Pt5Se8 (space group F-43m) / r²SCAN / G: 28 GPa / E-modulus: 76 GPa
K$_{2}$(BF$_{4}$)F$_{2}$ (space group Cm, #8) / r2SCAN+rVV10 / G: 11 GPa / E-modulus: 29 GPa
Sc4Pt3Ga (space group R-3m) / r²SCAN / G: 41 GPa / E-modulus: 111 GPa
TiGa$_{15}$Bi$_{8}$P$_{8}$ (space group C2, #5) / r2SCAN+rVV10 / G: 33 GPa / E-modulus: 85 GPa
Ca12V7TcO32 (space group P1) / r²SCAN / G: 32 GPa / E-modulus: 85 GPa
Sc$_{3}$ZrN$_{4}$ (space group Cmmm, #65) / r2SCAN+rVV10 / G: 178 GPa / E-modulus: 425 GPa
Sc$_{2}$Pd$_{3}$Sn (space group P$\bar{3}$m1, #164) / r²SCAN / G: 38 GPa / E-modulus: 104 GPa
YCuSi$_{2}$ (space group Cmcm, #63) / r²SCAN / G: 70 GPa / E-modulus: 174 GPa
In$_{2}$TeS$_{2}$ (space group I4$_{1}$md, #109) / r2SCAN+rVV10 / G: 13 GPa / E-modulus: 33 GPa
MgTi$_{4}$N$_{5}$ (space group C2/m, #12) / r2SCAN+rVV10 / G: 201 GPa / E-modulus: 483 GPa
Sr$_{2}$CuO$_{3}$ (space group Immm, #71) / r2SCAN+U / G: 61 GPa / E-modulus: 154 GPa
Cs$_{24}$Cr$_{7}$MoO$_{28}$ (space group P1, #1) / r2SCAN+U / G: 14 GPa / E-modulus: 36 GPa
AgCuZnGeTe4 (space group I-4) / r²SCAN / G: 22 GPa / E-modulus: 57 GPa
In$_{31}$TaS$_{32}$ (space group Cm, #8) / r²SCAN / G: 17 GPa / E-modulus: 44 GPa
FePdSb$_{6}$ (space group Pn$\bar{3}$, #201) / r²SCAN / G: 58 GPa / E-modulus: 143 GPa
HfW$_{2}$N (space group P4/nmm, #129) / r²SCAN / G: 146 GPa / E-modulus: 375 GPa
Sc$_{2}$MoO$_{6}$ (space group P321, #150) / r2SCAN+rVV10 / G: 70 GPa / E-modulus: 186 GPa
TaNiSi (space group Pnma, #62) / r²SCAN / G: 108 GPa / E-modulus: 281 GPa
ErPdIn (space group P$\bar{6}$2m, #189) / r²SCAN / G: 33 GPa / E-modulus: 88 GPa
K$_{3}$V$_{3}$O$_{8}$ (space group P$\bar{3}$m1, #164) / r2SCAN+rVV10 / G: 39 GPa / E-modulus: 97 GPa
Zr$_{4}$BN$_{2}$ (space group Cmcm, #63) / r²SCAN / G: 118 GPa / E-modulus: 296 GPa
TiTe5 (space group Cmcm) / r2SCAN+rVV10 / G: 11 GPa / E-modulus: 30 GPa
Cu$_{2}$ZnSnTeSe$_{3}$ (space group Cm, #8) / r²SCAN / G: 26 GPa / E-modulus: 68 GPa
ZnSbO3 (space group R3) / r2SCAN+rVV10 / G: 40 GPa / E-modulus: 108 GPa
Fe$_{7}$Ni$_{5}$ (space group P4/mmm, #123) / r²SCAN / G: 57 GPa / E-modulus: 156 GPa
ThFe$_{5}$Al$_{7}$ (space group Imm2, #44) / r²SCAN / G: 86 GPa / E-modulus: 209 GPa
CaAg6Si2 (space group P4/mmm) / r²SCAN / G: 29 GPa / E-modulus: 78 GPa
CsCrV2O7 (space group P2/c) / r2SCAN+U / G: 42 GPa / E-modulus: 104 GPa
VMo3B4 (space group Amm2) / r²SCAN / G: 212 GPa / E-modulus: 520 GPa
TiTa$_{3}$Co$_{2}$ (space group Fmm2, #42) / r²SCAN / G: 59 GPa / E-modulus: 163 GPa
Sc$_{4}$V$_{23}$PtGe$_{24}$ (space group C2, #5) / r²SCAN / G: 99 GPa / E-modulus: 241 GPa
Hf$_{6}$Zr$_{3}$N (space group Cmc2$_{1}$, #36) / r2SCAN+rVV10 / G: 67 GPa / E-modulus: 170 GPa